compound	case	functional	isotropic ¹⁴N hfcc [MHz]	dipolar hyperfine coupling T of ¹⁴N (A∥ = A_iso + 2T) [MHz]	e²Qq/h (¹⁴N) [MHz]	asymmetry of the EFG tensor	site spin magnetisation (Voronoi-cell integration) [electrons]	atomic s spin population ρ_s (PAW sphere) [electrons]
w-aluminum nitride	Al_N, charge 0, spin 1, about C3v symmetry, nucleus: N with 4 Al at 1.86 to 1.92 Å, 3.4 Å from the atom with the most spin, mean of 3 alike	HSE	1.89	0.55	-0.51	0.74	0.019	0.001